Computed values

Pd6Ag3Ge [C2/m, no. 12] by r2SCAN, from the optical spectrum → intraband plasma frequency 5.10 eV
Li2Sr2Ge3 [Cmcm, no. 63] by r2SCAN, from the optical spectrum → intraband plasma frequency 2.60 eV
ScMgMo [P4/nmm, no. 129] by r2SCAN, from the optical spectrum → intraband plasma frequency 3.98 eV
ThCr2Si2-type LaCo2Si2 [I4/mmm] by r2SCAN, from the optical spectrum → intraband plasma frequency 3.67 eV
PrSbTe [P4/nmm] by r2SCAN, from the optical spectrum → intraband plasma frequency 4.17 eV
Fe3Si [Fm-3m, no. 225] by r2SCAN, from the optical spectrum → intraband plasma frequency 6.29 eV
kappa-phase Hf9Mo4Fe by r2SCAN, from the optical spectrum → intraband plasma frequency 2.12 eV
Cu5Sn2Te7 [C2, no. 5] by r2SCAN+rVV10, from the optical spectrum → intraband plasma frequency 2.37 eV
ZrSnTe [P4/nmm, no. 129] by r2SCAN, from the optical spectrum → intraband plasma frequency 2.29 eV
Cs2HgSbBr6 [Fm-3m], wavelength: 633, thickness: 10 by r2SCAN+rVV10, from the optical spectrum → intraband plasma frequency 2.61 eV
Mn3GeC [I4/mcm] by r2SCAN, from the optical spectrum → intraband plasma frequency 2.05 eV
cubic BaMoO3 by r2SCAN, from the optical spectrum → intraband plasma frequency 3.17 eV
rocksalt PaC by r2SCAN+rVV10, from the optical spectrum → intraband plasma frequency 5.76 eV
La3SbSe2 [Immm, no. 71] by r2SCAN, from the optical spectrum → intraband plasma frequency 4.34 eV
Ca7Sb3N2 [I4/mmm, no. 139], wavelength: 633, thickness: 10 by PBEsol, from the optical spectrum → intraband plasma frequency 2.06 eV
Sc6FeAs2 [P-62m] by r2SCAN+rVV10, from the optical spectrum → intraband plasma frequency 1.87 eV
Y6TaO12 [R-3, no. 148] by r2SCAN+rVV10, from the optical spectrum → intraband plasma frequency 0.72 eV
Pd5B [C2/m, no. 12] by r2SCAN, from the optical spectrum → intraband plasma frequency 5.32 eV
ZrTiC [Imma, no. 74] by r2SCAN, from the optical spectrum → intraband plasma frequency 2.07 eV
Th2PtAs2 [P63/mmc, no. 194] by r2SCAN, from the optical spectrum → intraband plasma frequency 1.97 eV
Y3MgAl [P42nm], wavelength: 555, thickness: 200 by r2SCAN, from the optical spectrum → intraband plasma frequency 1.20 eV
MgAg6Sn [P-6m2, no. 187] by r2SCAN, from the optical spectrum → intraband plasma frequency 6.85 eV
Sr2NiSi [R3m, no. 160] by r2SCAN, from the optical spectrum → intraband plasma frequency 3.20 eV
Sc4CoZn3 [P4/mmm, no. 123] by r2SCAN, from the optical spectrum → intraband plasma frequency 3.76 eV
Sc2ZrN3 [Immm, no. 71] by r2SCAN+rVV10, from the optical spectrum → intraband plasma frequency 5.66 eV
Co3AlSi5 [Imm2, no. 44] by r2SCAN, from the optical spectrum → intraband plasma frequency 5.93 eV
CrGa2 [C2/c, no. 15], wavelength: 633, thickness: 10 by r2SCAN, from the optical spectrum → intraband plasma frequency 3.38 eV
Nb6GeC3 [P21/m, no. 11] by r2SCAN, from the optical spectrum → intraband plasma frequency 2.56 eV
NbTe5 [Cmcm, no. 63] by r2SCAN, from the optical spectrum → intraband plasma frequency 3.45 eV
Zr2CuGeSi3 [Cmcm, no. 63] by r2SCAN, from the optical spectrum → intraband plasma frequency 3.32 eV
Ho3Ga4 [Immm, no. 71] by r2SCAN+rVV10, from the optical spectrum → intraband plasma frequency 3.15 eV
Sc4Mg3Co [P4/mmm, no. 123] by r2SCAN, from the optical spectrum → intraband plasma frequency 3.56 eV